Crystal & Space group & Case & Method & Result \\
\hline
CoGe & P63/mmc & started as wurtzite & r2SCAN+rVV10 & density of states within about 0.2 eV of the Fermi energy 0.903 states/eV per atom; average Fermi velocity 3.367 10⁵ m/s; energy difference ΔE with respect to the C2/m phase 515.4 meV per atom \\
NbK$_{2}$Br$_{2}$I$_{4}$ & I4/mmm & - & rVV10 & density of states within about 0.2 eV of the Fermi energy 0.936 states/eV per atom \\